| formula | space group | case | functional | remark | result | measured |
|---|---|---|---|---|---|---|
| hexagonal AgBSi | P6₃/mmc, no. 194 | pressurized to 2.5 GPa | DFT (PBE) | - | electronic DOS in a window of about ±0.2 eV centered on the Fermi energy 0.155 states/eV per atom | - |
| BaSrCoNiO5 | Pmmm | - | DFT (PBE) | - | mean atomic volume 13.0 Å³ per atom | - |
| fluorite RuO₂ | - | - | WC | doubtful: it includes the strain energy of another functional's geometry | formation energy from the elements -0.94 eV per atom | RuO2 (P42/mnm): formation enthalpy -72.8 kcal/mol (298 K) |
| orthorhombic VNiNaO₄ | Cmcm, no. 63 | - | DFT (PBE) | - | magnetic moment per atom 0.29 μB per atom | - |